1. amorphous In-Ga-Zn-O (In:Ga:Zn = 10:1:1), O atom (of those within 4 Å) whose 1s level changes most at an O vacancy (charge 0): HSE06 ΔSCF on r2SCAN geometries (remark: not checked against measurements; a learned potential made the glass; some sites may ionize in a larger cell; some sites aren't minima in HSE06; some sites include a lasting rearrangement of the glass) average O 1s binding energy shift of 26 sites with respect to the O average in the defect-free film 0.03 eV, Eb(O 1s, lowest of 26 sites) − Eb(O 1s, defect-free film mean) -0.61 eV, O 1s chemical shift with respect to the average O 1s binding energy in the defect-free film, highest of 26 sites 0.68 eV, site-to-site variation (1σ) in the O 1s core-level shift across 26 sites 0.38 eV, average O 1s binding energy of the 4 sites bonded to 2 In and 1 Ga minus the average for O in the defect-free film 0.16 eV, O 1s core-level shift (CLS) averaged over the 6 sites with 3 In as bonded neighbours and referenced to the mean O binding energy in the defect-free film -0.22 eV
2. zinc-blende cadmium telluride (space group No. 216), rhenium-on-cadmium substitution, M_tot = 1 μ_B at q = +2, M_tot = 0 μ_B at q = +1: HISS (remark: this method missed its lab check) (2+/+) level relative to the valence band maximum 0.32 eV, (2+/+) level's depth below the conduction band minimum 1.53 eV
3. monoclinic zirconia, chlorine-on-oxygen substitution adjacent to fluorine in an interstitial position, charge -1, spin 1/2, on the O site with 3 Zr at a mean 2.09 Å, about C1 symmetry, nucleus: Zr with 7 O at 2.05 to 2.28 Å, 5.63 Å from the atom with the most spin: HSE06 (remark: hardly checked against measurements for such a metal; much of the isotropic part may be the PAW potential's error; the isotropic part is numerically unsure by about 3 MHz; the orbital term is left out, and may be large; the isotropic part lacks core polarization) isotropic component of the ⁹¹Zr hyperfine tensor -4.22 MHz
4. RuTi (space group No. 221), indium diffusing by the vacancy mechanism, occupying the Ru lattice site, associated with a missing Ru atom: r2SCAN (remark: this method missed its lab check; a structure wasn't relaxed in its final electronic state; an upper bound) Q at fixed vacancy concentration 4.12 eV
5. Si(110), with one H on each top Si atom, surface Si atom (bonded to 3 Si, and to O of the adsorbate; 2.0 Å below the adsorbate-free surface's top heavy atom) beside reacted H2O2 (split into 2 × OH (on Si)), coverage 0.80 per nm²: r2SCAN ΔSCF on r2SCAN+rVV10 geometries (remark: other products may be lower) Si 2p3/2 core-level binding energy (CLBE, from the surface's pre-adsorption vacuum level, aligned to one measured peak) 104.65 eV, Si 2p3/2 relative binding energy (substrate line set to zero) 0.77 eV, Si 2p3/2 XPS shift due to initial-state effects, measured from the substrate's own peak 0.44 eV, relaxation contribution to the Si 2p3/2 chemical shift with respect to the substrate peak 0.33 eV
6. zinc-blende gallium arsenide (space group No. 216), antisite gallium on the arsenic sublattice adjacent to hydrogen in an interstitial position, defect charge -1, Cs point symmetry: r2SCAN (remark: the cell may be too small) mean bond length d_H–Ga from the defect H to its 2 nearest Ga atoms (64-atom host supercell, 1×1×1 k-mesh) 1.645 Å, net spin magnetic moment 0 μ_B
7. HCOOH(ads) → COOH(ads) + H(ads) on Rh(211) at a CO precoverage of 9.4 nm⁻², supercell area of 1.07 nm²: harmonic transition-state theory on rev-vdW-DF2 (remark: this method missed its lab check on clean surfaces' barriers; the barrier may be too high, as the path starts above the reactants' lowest state) lg(k_fwd/s⁻¹) at 200 °C 3.3, lg(k_fwd/s⁻¹) at 300 °C 4.9, lg(k_fwd/s⁻¹) at 400 °C 6.0
8. underdense amorphous InGaZnO₄ of density 5.53 g/cm³, O atom (neighbours Ga at 1.82 Å (which has 4 O), Ga at 1.84 Å (4 O), Zn at 1.97 Å (3 O); 2.66 Å from the defect) at an O vacancy (charge 0; the missing O was bonded to 2 Ga and 2 Zn; nearest metals Ga at 1.2 Å, Zn at 1.8 Å, Zn at 1.9 Å, Ga at 2.6 Å and Ga at 2.9 Å), broadened by 1 eV, energy scale aligned to the experimental peak of ZnO: LAK with a full core hole on r2SCAN geometries (remark: such values missed their lab check; a learned potential made the glass) O K-edge XANES onset energy at σ = 0.25 Mb 532.72 eV, O K-edge absorption centroid position in the 528–548 eV window 538.66 eV, O K-edge NEXAFS peak position (1st of 2) 534.4 eV, O K-edge absorption peak energy (2nd of 2 peaks) 537.4 eV